gaseous PF2 / PBE0-D3(BJ) / P-F distance (centre to ligand) 1.585 Å / intrinsic atomic orbital charge on the central P 0.98 e / Bader charge on the central P 1.62 e